Calculated properties

Crystal, Case, Method, Remark, Electronic reaction energy [eV], Reaction free energy with each gas at 1 bar (200 °C) [eV], Reaction free energy with each gas at 1 bar (300 °C) [eV], Reaction free energy with each gas at 1 bar (400 °C) [eV]
the reaction CoCp2(g) + 20 N2O(g) → Co(s) + 10 CO2(g) + 5 H2(g) + 20 N2(g), -, RPBE//rev-vdW-DF2, "this method missed its lab check, putting depositions too far uphill", -48.48, -59.49, -61.44, -63.44
reaction 1/2 [RuCl2(CO)3]2(g) + 3 [Al(CH3)2Cl]2(g) → RuAl2(s) + 4 Al(CH3)Cl2(g) + 3 CO(g) + 8 CH3(g), -, optB88-vdW//rev-vdW-DF2, "this method missed its lab check, putting depositions too far uphill", 17.75, 8.48, 6.78, 5.11
reaction of W(C6H6)2(g) with 6 H2(g) to give W(s) and 6 C2H4(g), -, RPBE//rev-vdW-DF2, "this method missed its lab check, putting depositions too far uphill", -2.32, -2.01, -2.12, -2.20
reaction PtF6(g) + 3 chd(g) → Pt(s) + 3 C6H6(g) + 6 HF(g), "chd: 1,3-cyclohexadiene", optB88-vdW//rev-vdW-DF2, "this method missed its lab check, putting depositions too far uphill", -8.94, -12.27, -12.92, -13.58
the reaction Cu(hfac)2(g) + 8 HCHO(g) → Cu(s) + 3 C2H2(g) + 12 CO(g) + 12 HF(g), hfac: hexafluoroacetylacetonate, rev-vdW-DF2, "this method missed its lab check, putting depositions too far uphill", 7.29, -6.93, -9.68, -12.42
reaction Ti(CH3)2Cp2(g) + 12 H2(g) + 2 SiH4(g) → TiSi2(s) + 12 CH4(g), -, optB88-vdW//rev-vdW-DF2, "this method missed its lab check, putting depositions too far uphill", -12.97, -9.37, -9.10, -8.77
reaction 1/3 ScSi(s) + SiH3Cl(g) → 1/3 ScCl3(s) + 4/3 Si(s) + 3/2 H2(g), -, RPBE//rev-vdW-DF2, not checked against measurements, -0.63, -0.74, -0.75, -0.77
reaction Ir(hfac)(CO)2(g) + 5/2 H2(g) → Ir(s) + 2 CF3CHO(g) + 2 CO(g) + CH4(g), hfac: hexafluoroacetylacetonate, optB88-vdW//rev-vdW-DF2, "this method missed its lab check, putting depositions too far uphill", 1.00, -0.43, -0.76, -1.08
the reaction MoCl4(g) + 3 SiH3CH3(g) → MoSi2(s) + SiCl4(g) + 3 H2(g) + 3 CH4(g), -, RPBE//rev-vdW-DF2, "this method missed its lab check, putting depositions too far uphill", -4.43, -5.43, -5.64, -5.86
the reaction [CuI]3(g) → 3 CuI(s), -, rev-vdW-DF2, "this method missed its lab check, putting depositions too far uphill", -1.63, -0.72, -0.54, -0.37
the reaction Cu(hfac)(vtms)(g) + 2 Al(CH3)3(g) + 2 H2(g) → CuAl(s) + Al(hfac)(CH3)2(g) + vtms(g) + 4 CH4(g), "hfac: hexafluoroacetylacetonate, vtms: vinyltrimethylsilane, SiC5H12", optB88-vdW//rev-vdW-DF2, "this method missed its lab check, putting depositions too far uphill", -4.90, -4.85, -4.91, -4.96
the reaction 27 Mo2N(s) + Mo((CH3)3CN)2(N(CH3)2)2(g) → 12 Mo2C(s) + 31 MoN(s) + 15 H2(g), -, RPBE//rev-vdW-DF2, "this method missed its lab check, putting depositions too far uphill", -1.00, -10.33, -11.56, -12.79
reaction 1/2 [ScI3]2(g) + 4 SiCl4(g) + 7/2 H2(g) → ScSi(s) + 3 SiCl3I(g) + 7 HCl(g), -, RPBE//rev-vdW-DF2, "this method missed its lab check, putting depositions too far uphill", 6.36, 4.69, 4.34, 4.00
the reaction NiCp2(g) + H2(g) → Ni(s) + 2 CpH(g), -, RPBE//rev-vdW-DF2, "this method missed its lab check, putting depositions too far uphill", -0.95, -0.93, -0.96, -0.97
overall reaction 5 TiI4(g) + 23 SiH3N(CH3)2(g) → Ti5Si3(s) + 23 CH3NCH2(g) + 20 SiH3I(g) + 16 H2(g), -, rev-vdW-DF2, "this method missed its lab check, putting depositions too far uphill", 36.72, 12.14, 7.96, 3.75
the reaction Mo(PF3)6(g) + 2 N2O(g) → Mo(s) + 2 POF3(g) + 4 PF3(g) + 2 N2(g), -, r2SCAN+rVV10//rev-vdW-DF2, "this method missed its lab check, putting depositions too far uphill", -2.71, -6.99, -7.80, -8.59
reaction Ru(hfac)2(CO)2(g) + 6 HCOOH(g) → Ru(s) + 18 CO(g) + H2(g) + 12 HF(g), hfac: hexafluoroacetylacetonate, RPBE//rev-vdW-DF2, "this method missed its lab check, putting depositions too far uphill", 9.39, -10.17, -13.83, -17.49
reaction 2 Ni(iPr-amd)2(g) + 6 Al(CH3)2Cl(g) → Ni2Al3(s) + 3 Al(CH3)Cl2(g) + 2 HiPr-amd(g) + 2 CH3CHCH2(g) + 2 CH3CCH(g) + 2 CH3CN(g) + 7/2 C2H2(g) + 2 HCN(g) + 12 H2(g), "HiPr-amd: N,N'-diisopropylacetamidine, iPr-amd: N,N'-diisopropylacetamidinate", r2SCAN+rVV10//rev-vdW-DF2, "this method missed its lab check, putting depositions too far uphill", 21.36, 5.06, 2.30, -0.48
reaction TaH3Cp2(g) + Si2H6(g) → TaSi2(s) + 2 CpH(g) + 7/2 H2(g), -, optB88-vdW//rev-vdW-DF2, "this method missed its lab check, putting depositions too far uphill", -0.40, -2.49, -2.92, -3.34
reaction 3/4 Co(s) + H2O2(g) → 1/4 Co3O4(s) + H2O(g), -, r2SCAN+rVV10//rev-vdW-DF2, not checked against measurements, -3.66, -3.52, -3.49, -3.46
reaction 3 Ni(s) + SiH(CH3)3(g) → Ni3Si(s) + 1/2 C(s) + 5/2 CH4(g), -, rev-vdW-DF2, not checked against measurements, -2.21, -2.95, -3.11, -3.26